r²SCAN run on Ge1 Hf2 N4(111) slab in Fd-3m finished: work function Φ = 3.26 eV
r²SCAN run on N1 O1 V3(10-11) slab in R-3 finished: work function Φ = 3.29 eV